First-principles data

## diamond-cubic Ge, native Ge interstitial (Ge_i), at the measured lattice, charge +2, atom: Ge with 10 Ge at 2.60 to 2.91 Å, part of the defect
DFT-r2SCAN results
Bader charge of Ge (ground state): 0.30 e
change in the Bader charge of Ge (from the perfect crystal): 0.30 e